{"compound": "orthorhombic Ti2Sn3", "space_group": "Cmce", "method": "DFT-r2SCAN", "V/N [Å3/atom]": 20.9}